First-principles data

When monoclinic InGa2AlO6 in C2/c is calculated with SevenNet-0 (machine-learned potential), the bulk modulus is 156 GPa. When Ta3VPt12 in Fmm2 is calculated with PET-OMAD-S (machine-learned potential), the bulk modulus is 270 GPa. We ran SevenNet-l3i5 (machine-learned potential) on tetragonal Hf3Cr2N5 in I4/mmm and found that its bulk modulus is 251 GPa. When monoclinic Ni2AuAgSn4 in C2/m is calculated with DFT-PBEsol, the bulk modulus is 106 GPa. When orthorhombic Cu4Sn3Bi in Pmm2 is calculated with DFT-PBEsol, the bulk modulus is 89 GPa. When monoclinic CdMg2S2Se in Cm is calculated with DFT (r2SCAN), the bulk modulus is 57 GPa. We ran rVV10 on trigonal Li2PtBr6 in P-31m and found that its bulk modulus is 17 GPa. We ran SevenNet-l3i5 (machine-learned potential) on tetragonal LaIrRhSb2 in P4/nmm and found that its bulk modulus is 110 GPa. When tetragonal Zr4MoGa3 in I4/mcm is calculated with MACE-MPA-0 (machine-learned potential), the bulk modulus is 110 GPa. When monoclinic Sr6GeN2 in C2/m is calculated with PET-OMat-S (machine-learned potential), the bulk modulus is 29 GPa. We ran MACE-MPA-0 (machine-learned potential) on rhombohedral Nb2Co3Zn2 in R-3m and found that its bulk modulus is 154 GPa. We ran DFT-PBEsol on monoclinic Sc6GeTe5 in C2/m and found that its bulk modulus is 69 GPa.